First-principles data

Task: estimate the hybrid DFT (HSE06) result for Sc3AlO6 (space group C2/m).
Answer: lattice constant a 9.150 Å, lattice constant b 5.341 Å and lattice constant c 5.090 Å

Q: What does r2SCAN+D3(BJ) give for the point defect P_S in monoclinic F5KN2O2S (space group P21/m, monoclinic) (1 in every 4 substituted)?
A: The lattice constant a is 5.137 Å, the lattice constant b is 5.401 Å, the lattice constant c is 10.58 Å, the mean distance from the doped site to its 6 nearest neighbours is 1.649 Å and the change in volume per atom is 1.199 %.

Q: What does DFT (r2SCAN) give for tetragonal GeTiV (space group I4/mmm, tetragonal)?
A: The lattice constant a is 3.593 Å, the lattice constant c is 13.91 Å, the density is 6.338 g/cm³, the mean distance to the nearest neighbour is 2.581 Å and the shortest distance between two atoms is 2.541 Å.

Q: What does DFT (r2SCAN) give for TiMo2Ge6 (space group C222)?
A: The lattice constant a is 4.895 Å, the lattice constant b is 8.428 Å, the lattice constant c is 6.661 Å, the density is 8.164 g/cm³, the mean distance to the nearest neighbour is 2.618 Å and the mean distance from Ge to its 10 nearest neighbours is 2.742 Å.

Q: What does DFT (r2SCAN) give for trigonal C2KPdRb (space group P3m1, trigonal)?
A: The lattice constant a is 5.256 Å and the lattice constant c is 5.271 Å.

Q: What does DFT (PBEsol) give for Mn2CoSn3 (space group Cmmm)?
A: The lattice constant a is 5.285 Å, the lattice constant b is 9.043 Å and the lattice constant c is 4.387 Å.

Task: estimate the DFT (r2SCAN) result for the point defect Zn_Fe in tau4-Al3FeSi2 (space group Pbcn, orthorhombic) (25% Zn-doped).
Answer: lattice constant a 6.021 Å, lattice constant b 6.011 Å, lattice constant c 9.736 Å, mean distance from the doped site to its 10 nearest neighbours 2.624 Å and change in volume per atom 3.258 %

Task: estimate the DFT (r2SCAN) result for orthorhombic InNSc2 (space group Cmcm, orthorhombic).
Answer: lattice constant a 3.271 Å, lattice constant b 18.23 Å and lattice constant c 4.521 Å

Q: What does DFT (r2SCAN) give for Co substituting for Rh in Mg2RhBiO6 (space group R3) (1 in 4)?
A: The lattice constant a is 5.239 Å, the lattice constant c is 14.01 Å, the mean distance from the doped site to its 6 nearest neighbours is 1.954 Å and the change in volume per atom is -1.425 %.

Q: What does DFT (r2SCAN) give for the point defect Sn_Cr in monoclinic CrNa2O4Sc (space group P2/m, monoclinic) (1 in every 4 substituted)?
A: The lattice constant a is 5.370 Å, the lattice constant b is 3.125 Å, the lattice constant c is 5.678 Å, the mean distance from the doped site to its 6 nearest neighbours is 2.218 Å and the change in volume per atom is 3.717 %.

Q: What does DFT (r2SCAN) give for Sc3Au2Zn4 (space group C2/m)?
A: The lattice constant a is 9.895 Å, the lattice constant b is 4.407 Å, the lattice constant c is 8.236 Å, the density is 8.300 g/cm³, the mean distance to the nearest neighbour is 2.657 Å and the β of the conventional cell is 118.3 °.

Task: estimate the DFT (r2SCAN) result for the point defect Li_Mg (13-fold site) in monoclinic CuInMg4 (space group C2/c, monoclinic) (1 in every 16 substituted).
Answer: lattice constant a 7.996 Å, lattice constant b 12.54 Å, lattice constant c 5.214 Å, mean distance from the doped site to its 13 nearest neighbours 3.147 Å and change in volume per atom -0.468 %

Task: estimate the DFT (PBEsol) result for the point defect Ge_Se in NaCl-type tin selenide (1 in every 16 substituted).
Answer: lattice constant a 5.915 Å, mean distance from the doped site to its 6 nearest neighbours 2.850 Å and change in volume per atom -1.486 %

Q: What does DFT (r2SCAN) give for orthorhombic TiV3 (space group Cmcm, orthorhombic)?
A: The lattice constant a is 6.170 Å, the lattice constant b is 8.728 Å, the lattice constant c is 4.229 Å, the density is 5.854 g/cm³, the mean distance to the nearest neighbour is 2.562 Å and the shortest distance between two atoms is 2.528 Å.

Q: What does DFT (r2SCAN) give for the point defect Cr_Nb in tetragonal NbRh (space group P4/mmm, tetragonal) (1 in every 16 substituted)?
A: The lattice constant a is 2.843 Å, the lattice constant c is 3.830 Å, the mean distance from the doped site to its 12 nearest neighbours is 2.708 Å and the change in volume per atom is -0.971 %.

Task: estimate the DFT (r2SCAN) result for Co3Al4 (space group R-3m).
Answer: lattice constant a 4.001 Å, lattice constant c 19.20 Å, density 5.329 g/cm³, mean distance to the nearest neighbour 2.409 Å and shortest distance between two atoms 2.384 Å

Q: What does DFT (PBEsol) give for FePt2Ni (space group P4/mmm)?
A: The lattice constant a is 3.812 Å and the lattice constant c is 3.634 Å.
In the lab, it shows a = 3.871, c = 3.635 Å (ferronickelplatinum).

Task: estimate the DFT (r2SCAN) result for the point defect Te_S in monoclinic S2Se5Y5 (space group C2/m, monoclinic) (1 in every 6 substituted).
Answer: lattice constant a 13.30 Å, lattice constant b 3.955 Å, lattice constant c 12.04 Å, mean distance from the doped site to its 4 nearest neighbours 2.991 Å and change in volume per atom 1.770 %

Q: What does hybrid DFT (HSE06) give for the point defect W_V in monoclinic CaV2O6 (calcium metavanadate) (space group C2/c, monoclinic) (1 in every 8 substituted)?
A: The lattice constant a is 10.68 Å, the lattice constant b is 9.913 Å, the lattice constant c is 5.926 Å, the mean distance from the doped site to its 4 nearest neighbours is 1.771 Å and the change in volume per atom is 1.488 %.

Task: estimate the DFT (r2SCAN) result for the point defect Sc_Hf in trigonal GeHfMo (space group P31m, trigonal) (1 in every 9 substituted).
Answer: lattice constant a 7.136 Å, lattice constant c 3.494 Å, mean distance from the doped site to its 11 nearest neighbours 2.931 Å and change in volume per atom 0.174 %

Task: estimate the DFT (r2SCAN) result for Li substituting for Ga in rock-salt GaN (space group Fm-3m) (1 in 27).
Answer: lattice constant a 4.217 Å, mean distance from the doped site to its 6 nearest neighbours 2.198 Å and change in volume per atom -0.012 %

Q: What does DFT (r2SCAN) give for tetragonal BaBiP2Pd4 (space group P4/mmm, tetragonal)?
A: The lattice constant a is 4.188 Å and the lattice constant c is 9.778 Å.

Task: estimate the DFT (r2SCAN) result for the point defect Sb_Hg in tetragonal CdHgTe4Zn2 (space group P-4m2, tetragonal) (1 in every 4 substituted).
Answer: lattice constant a 4.475 Å, lattice constant c 12.98 Å, mean distance from the doped site to its 4 nearest neighbours 3.015 Å and change in volume per atom 2.103 %

Q: What does DFT (r2SCAN) give for I substituting for Te (site 2 of 2) in In3GaTe3Se (space group Cm) (16.7% I)?
A: The lattice constant a is 7.000 Å, the lattice constant b is 12.27 Å, the lattice constant c is 6.968 Å, the mean distance from the doped site to its 2 nearest neighbours is 3.168 Å and the change in volume per atom is 2.185 %.

Q: What does DFT (r2SCAN) give for the point defect Fe_V (9-fold site) in tetragonal AlV3 (space group P4/mmm, tetragonal) (1 in every 24 substituted) (remark: doubtful)?
A: The lattice constant a is 3.065 Å, the lattice constant c is 5.991 Å, the mean distance from the doped site to its 9 nearest neighbours is 2.619 Å and the change in volume per atom is 2.324 %.

Task: estimate the hybrid DFT (HSE06) result for orthorhombic AsCa2MgP (space group Cmc21, orthorhombic).
Answer: lattice constant a 4.219 Å, lattice constant b 15.95 Å, lattice constant c 7.305 Å, density 2.842 g/cm³, mean distance to the nearest neighbour 2.709 Å and shortest distance between two atoms 2.528 Å

Task: estimate the DFT (r2SCAN) result for P substituting for Si in Ge5Si (space group R32) (1 in 8).
Answer: lattice constant a 6.877 Å, lattice constant c 19.61 Å, mean distance from the doped site to its 4 nearest neighbours 2.406 Å and change in volume per atom 0.192 %

Q: What does DFT (r2SCAN) give for the point defect Ga_Al in rhombohedral Al2C5Si2Zr2 (space group R-3m, rhombohedral) (12.5% Ga-doped)?
A: The lattice constant a is 3.281 Å, the lattice constant c is 40.76 Å, the mean distance from the doped site to its 3 nearest neighbours is 1.939 Å and the change in volume per atom is 0.395 %.

Task: estimate the DFT (r2SCAN) result for the point defect Mo_W in tetragonal Rh9Sc2W (space group P4/mmm, tetragonal) (1 in every 4 substituted).
Answer: lattice constant a 3.868 Å, lattice constant c 11.67 Å, mean distance from the doped site to its 12 nearest neighbours 2.693 Å and change in volume per atom -0.032 %

Q: What does DFT (r2SCAN) give for tetragonal BiGa3 (space group P4mm, tetragonal)?
A: The lattice constant a is 4.002 Å and the lattice constant c is 5.641 Å.

Q: What does DFT (r2SCAN) give for Hf4Pt3Au (space group Pm)?
A: The lattice constant a is 5.458 Å, the lattice constant b is 4.371 Å and the lattice constant c is 6.356 Å.

Q: What does DFT (r2SCAN) give for the point defect Ge_Ga (next to 1 Ga and 3 Pt) in triclinic Ga3PtY3 (space group P-1, triclinic) (1 in every 12 substituted)?
A: The lattice constant a is 4.328 Å, the lattice constant b is 5.748 Å, the lattice constant c is 13.57 Å, the mean distance from the doped site to its 4 nearest neighbours is 2.660 Å and the change in volume per atom is -0.173 %.